niobium(IV) telluride (NbTe2) in No. 194, (0001) plane strained biaxially by -1%
functional: HSE06+D3(BJ)
calculated band gap E_g: 0.00 eV
observed: unstrained NbTe2 (phase not stated): band gap = 0 eV (metallic, no gap)

Cu2NbVO6 in No. 146, uniaxial strain ε = -3% along [0001]
functional: DFT-HSE06
calculated band gap E_g: 1.84 eV

SiCl2F3I in Cmce, at 1 GPa
functional: DSH
calculated band gap E_g: 5.24 eV

silicon(IV) selenide (SiSe2) in No. 164
functional: HSE06+D3(BJ)
calculated band gap E_g: 1.11 eV
observed: SiSe2 (phase not stated): band gap = 2.4 eV

Ta2In3 in No. 83
functional: HISS
calculated band gap E_g: 0.00 eV

KLaSn2O6 in No. 121, (001) plane strained biaxially by -2%
functional: DFT-PBEsol
calculated band gap E_g: 1.96 eV

Ge3Se2S in No. 38
functional: vdW-DF-C09
calculated band gap E_g: 0.00 eV

trilead tetraoxide (Pb3O4) in No. 55, uniaxial strain ε = -0.5% along [100]
functional: optB88-vdW
calculated band gap E_g: 1.07 eV
observed: unstrained Pb3O4 (red lead, P42/mbc): band gap = 2.14 eV

MgCdSe2 in No. 164
functional: r2SCAN-L
calculated band gap E_g: 1.07 eV

C36H32O4 in P-1, at 1 GPa
functional: PBEsol0
calculated band gap E_g: 4.91 eV

Cd3Be2Se4Te in No. 44
functional: DFT-r2SCAN
calculated band gap E_g: 1.18 eV

CsMnFeCl6 in P312
functional: DFT-PBEsol
remark: not the ground state
calculated band gap E_g: 0.00 eV